{"formula": "α-cristobalite SiO₂(101) surface with 4.9 single silanols/nm²", "case": "etch step (*O)3Si(CH3) + H(g) → (*O)3Si(CH2•) + H2(g) (H• taking H), cell area 1.63 nm²", "xc": "r2SCAN+rVV10", "H-H distance at the transition state (a bond that the reaction forms) [Å]": 0.91, "carbon–hydrogen separation in the transition state for the bond that breaks [Å]": 1.38, "lower bound on the imaginary frequency of the transition state [cm-1]": 1062}